- SrAuP [P-6m2], silver replacing gold, 25% Ag substitution: r2SCAN lattice constant a 4.318 Å, c-axis lattice parameter 4.334 Å, mean dopant-site bond length (CN = 3) 2.502 Å, relative change in volume per atom 0.338 %
- Au2Ag [I41/amd]: r2SCAN lattice constant a 4.153 Å, c-axis lattice parameter 24.25 Å
- Ba2Sc2O5 [C2/c]: HSE06 lattice constant a 9.398 Å, lattice parameter b 8.297 Å, c-axis lattice parameter 8.170 Å
- Y2RhSi3 [P63/mmc], Zr substituting for Y (next to 12 Si), 1 in 8: r2SCAN lattice constant a 8.119 Å, c-axis lattice parameter 7.833 Å, mean dopant-site bond length (CN = 12) 3.031 Å, relative change in volume per atom -2.157 %
- Fe2Co3Pd3 [P-4m2]: r2SCAN lattice constant a 3.742 Å, c-axis lattice parameter 7.328 Å
- AgCuNiSn [R-3m]: r2SCAN lattice constant a 4.385 Å, c-axis lattice parameter 21.50 Å
- YPt2Si [Pnma], germanium replacing silicon, site fraction 1/8: r2SCAN lattice constant a 7.324 Å, lattice parameter b 6.939 Å, c-axis lattice parameter 5.523 Å, mean dopant-site bond length (CN = 9) 2.718 Å, relative change in volume per atom 0.569 %
- Sr3Pd6Bi2Sb [P-3m1]: r2SCAN lattice constant a 5.986 Å, c-axis lattice parameter 9.287 Å
- ε-titanium monoxide, gadolinium replacing titanium (6-fold site), site fraction 1/18: PBEsol lattice constant a 5.001 Å, c-axis lattice parameter 2.877 Å, mean dopant-site bond length (CN = 6) 2.237 Å, relative change in volume per atom 3.194 %
- La2CoCrO6 [R-3]: PBEsol lattice constant a 5.441 Å, c-axis lattice parameter 12.96 Å
- CaPb2Te3 [P-3m1]: HSE06 lattice constant a 4.581 Å, c-axis lattice parameter 11.26 Å, mass per unit volume 6.791 g/cc, average nearest-neighbor distance ⟨d_NN⟩ 3.231 Å, shortest interatomic distance 3.208 Å
- Pd2Ni [I4/mmm]: r2SCAN lattice constant a 2.745 Å, c-axis lattice parameter 10.85 Å, mass per unit volume 11.03 g/cc, average nearest-neighbor distance ⟨d_NN⟩ 2.576 Å, shortest interatomic distance 2.576 Å